Computed values

With RPBE, we obtain for Cl replacing Al at the metastable configuration of the θ-CuAl₂ Σ5 (310)[001] symmetric tilt GB (areal solute density 1/0.91 nm⁻²) (remark: not checked against measurements; a lower structure may exist; the solute relaxes over 1 Å off that site) an impurity segregation energy at the most favourable site with respect to a substitutional lattice site in bulk CuAl₂ (negative = exothermic) of -1.52 eV.